{"compound": "Sc2Pd2Pb", "space_group": "P4/mbm", "method": "HSE06", "theoretical band-gap energy [eV]": 0.00}
{"compound": "monoclinic C₆Cl₆", "space_group": "P2₁/c, No. 14", "method": "HSE06+D3(BJ)", "theoretical band-gap energy [eV]": 4.53}
{"compound": "triclinic Br₂I₂Li₂Zn", "space_group": "P1, No. 1", "system": "-1% [010] uniaxial strain", "method": "r2SCAN", "theoretical band-gap energy [eV]": 4.02}
{"compound": "cubic BHf₄N₃", "space_group": "Pm3̄m, No. 221", "method": "HSE06", "theoretical band-gap energy [eV]": 0.00}
{"compound": "orthorhombic As₃Ga₂In₃Sb₂", "space_group": "Imm2, No. 44", "method": "r2SCAN", "theoretical band-gap energy [eV]": 0.00}
{"compound": "orthorhombic GaLa₃Ru", "space_group": "Fmmm, No. 69", "system": "sheared by +3% between the [001] and [100] axes", "method": "PBEsol", "theoretical band-gap energy [eV]": 0.00}
{"compound": "tetragonal Ge₂Ta₂W", "space_group": "P4/mbm, No. 127", "system": "ε_biax = +3% in the (001) plane", "method": "WC", "theoretical band-gap energy [eV]": 0.00}
{"compound": "rhombohedral CoN₃Pd", "space_group": "R3c, No. 161", "method": "PBEsol+DMFT", "theoretical band-gap energy [eV]": 0.00}
{"compound": "triclinic La₄PdPt₃Si₄", "space_group": "P1, No. 1", "system": "ordered, space group Cm", "method": "r2SCAN", "theoretical band-gap energy [eV]": 0.00}
{"compound": "CoIn6", "space_group": "P4/mmm", "system": "+2% uniaxial strain along [100], other dimensions held", "method": "HISS", "theoretical band-gap energy [eV]": 0.00}
{"compound": "Cs2HgF6", "space_group": "Fm-3m", "method": "r2SCAN", "theoretical band-gap energy [eV]": 0.00}
{"compound": "hexagonal Ag₂CoNi", "space_group": "P6̄m2, No. 187", "method": "AM05", "theoretical band-gap energy [eV]": 0.00}
{"compound": "monoclinic BIn₅N₅Sb", "space_group": "Cm, No. 8", "method": "r2SCAN", "theoretical band-gap energy [eV]": 0.00}
{"compound": "triclinic C₂₀H₁₈F₂N₂O₄", "space_group": "P1̄, No. 2", "system": "at p = 1 GPa", "method": "r2SCAN+D3(BJ)", "remark": "doubtful: the cell isn't fully relaxed", "theoretical band-gap energy [eV]": 1.38}
{"compound": "Ge5S2Se2Te", "space_group": "R3m", "method": "HSE06", "theoretical band-gap energy [eV]": 0.58}
{"compound": "Ir5Zn3", "space_group": "Cmmm", "method": "PBEsol", "theoretical band-gap energy [eV]": 0.00}
{"compound": "trigonal HgMg₂S₂Te", "space_group": "P3m1, No. 156", "method": "LDA", "theoretical band-gap energy [eV]": 0.00}
{"compound": "trigonal Al₉Cu₄Pt₂", "space_group": "P3̄m1, No. 164", "method": "MS-PBEl", "theoretical band-gap energy [eV]": 0.00}
{"compound": "GaAl4BAs6", "space_group": "P3m1", "method": "HSE06", "theoretical band-gap energy [eV]": 0.91}
{"compound": "orthorhombic AlAs₆Ga₄In", "space_group": "Pmm2, No. 25", "method": "HSE06", "theoretical band-gap energy [eV]": 1.34}
{"compound": "rhombohedral BeHgTe₄Zn₂", "space_group": "R3m, No. 160", "method": "CAM-B3LYP", "theoretical band-gap energy [eV]": 4.34}
{"compound": "orthorhombic BiInSn", "space_group": "Pnma, No. 62", "system": "ε_biax = +1.5% in the (010) plane", "method": "PBEsol", "theoretical band-gap energy [eV]": 0.00}
{"compound": "RbKIn2P2O", "space_group": "I4mm", "method": "HSE06", "theoretical band-gap energy [eV]": 0.00}
{"compound": "monoclinic HfN₆VZr₄", "space_group": "C2/m, No. 12", "method": "PBEsol+DMFT", "theoretical band-gap energy [eV]": 0.00}